Simulation summary

triclinic Pb₂B₂O₅ in P1, No. 1, Oᵢ center by DD-RSH-CAM → transition level above valence band (0/-1) 2.38 eV, transition level below conduction band (0/-1) 2.33 eV, transition level above valence band (-1/-2) 2.58 eV, transition level below conduction band (-1/-2) 2.13 eV
SrMg3TiN4 in I41/a, Sr on Mg's site, site 16f at 0.02 0.41 0.06 by r2SCAN with HSE06 band edges → transition level above valence band (+1/0) 0.39 eV, transition level below conduction band (+1/0) 3.20 eV, transition level above valence band (0/-1) 3.43 eV, transition level below conduction band (0/-1) 0.17 eV
h-boron nitride in P6₃/mmc, No. 194, (Mg_{B}–Mg_{B}) defect complex by PBE0 (remark: the host may rearrange around Mg_B–Mg_B(+1); Mg_B–Mg_B can rearrange into a lower defect) → transition level above valence band (+1/0) 1.42 eV
monoclinic Pb₄O(BO₃)(PO₄) in P2₁/c, No. 14, V_{P} center by r2SCAN with HSE06 band edges → transition level above valence band (0/-1) 1.58 eV, transition level below conduction band (0/-1) 2.33 eV, transition level above valence band (-1/-4) 1.80 eV, transition level below conduction band (-1/-4) 2.11 eV, transition level above valence band (-4/-5) 2.02 eV, transition level below conduction band (-4/-5) 1.89 eV
orthorhombic TiSn₃O₈ in Immm, No. 71, Cl_{O} center, site 8m at 0.24 0 0.19 by r2SCAN with HSE06 band edges (remark: further charges may be stable) → transition level above valence band (+1/0) 3.13 eV, transition level below conduction band (+1/0) 0.63 eV
orthorhombic CdBe₂Se₃ in Fdd2, No. 43, Li_{Cd} center by r2SCAN with HSE06 band edges (remark: further charges may be stable) → transition level above valence band (0/-1) 0.32 eV, transition level below conduction band (0/-1) 3.02 eV
Bi2WO4(TeO3)2 in C2/c, W vacancy by r2SCAN+rVV10 with HSE06 band edges → transition level above valence band (+1/-2) 1.34 eV, transition level below conduction band (+1/-2) 2.56 eV, transition level above valence band (-2/-6) 1.81 eV, transition level below conduction band (-2/-6) 2.09 eV
rhombohedral CdInPSe in R3m, No. 160, C_{P} center by DD-RSH-CAM → transition level above valence band (0/-1) 0.05 eV, transition level below conduction band (0/-1) 1.51 eV
Cu2ZnSiTeS3 in Cm, F on S's site, site 2a at 0.86 0 0.71 by hybrid DFT (HSE06) → transition level above valence band (+1/-1) 1.21 eV, transition level below conduction band (+1/-1) 0.64 eV
hexagonal K₅AuP₂ in P6₃/mmc, No. 194, Sr_{K} center, site 4f at 1/3 2/3 0.05 by hybrid DFT (HSE06) → transition level above valence band (+1/0) 1.19 eV, transition level below conduction band (+1/0) 0.04 eV
alpha-MoO3 in Pnma, interstitial Li by hybrid DFT (HSE06) (remark: further charges may be stable) → transition level above valence band (+1/0) 3.18 eV, transition level below conduction band (+1/0) 0.36 eV
C10Cl8 in P21/c, C vacancy, site 4e at 0.34 0.06 0.3 by hybrid DFT (HSE06) → transition level above valence band (0/-1) 1.18 eV, transition level below conduction band (0/-1) 1.74 eV